Computed values

compound; space group; functional; a [angstrom]; lattice constant b [angstrom]; unit cell dimension c [angstrom]; density [g/cm3]; mean distance to the closest neighbouring atom [angstrom]; β (conventional cell) [°]
monoclinic CuSn2GaO4; C2/m; HSE; 11.91; 3.239; 6.142; 6.275; 1.957; 103.9